crystal	symmetry	method	result
Pt4NiMg5	P4/mmm	r2SCAN	small-sphere absorption in water over the 400–700 nm range 19 μm²/μm³; small-sphere absorption in water over the 700–1350 nm range 4.3 μm²/μm³
AgBa2F8	Immm	r2SCAN shifted to the HSE06 gap	zero-frequency electronic refractive index 1.76; ε∞ 3.10; refractive index n (λ = 589 nm) 1.84; static electronic birefringence 0.338; Δn at 589 nm 0.406; constringence 11